First-principles data

According to optB88-vdW//rev-vdW-DF2, the reaction cyclo[CH(CH2CH3)CH2CH2CH2CH2]* → cyclo[C(CH2CH3)CH2CH2CH2CH2]* + H* on Rh(211) (remark: the same calculation in rev-vdW-DF2 missed its lab check) has an energy barrier for the surface reaction from the adsorbed initial state of 0.66 eV and a saddle-point energy with respect to the gaseous reactant of -0.45 eV.
According to r²SCAN+rVV10, the etch step (*Si)2(*SiH)Si(OH) + H2O(g) → (*Si)(*SiH)Si(OH)2 + *SiH (H2O breaking the Si-Si back bond) on half-OH, half-H terminated Si(100)-(2×1) surface (one of each per dimer, every OH on the same side of the row) (1.18 nm^2 surface supercell) has a silicon-oxygen distance in the transition-state geometry, for the bond that forms of 1.83 Å, a silicon-hydrogen distance in the transition-state geometry, for the bond that forms of 2.01 Å, an O-H separation at the saddle point (bond broken in the reaction) of 1.06 Å, a Si-Si distance at the transition state, a bond that the reaction breaks of 3.13 Å and an ω$_{imag}$ at the TS, lower bound on its absolute value of 233 cm⁻¹.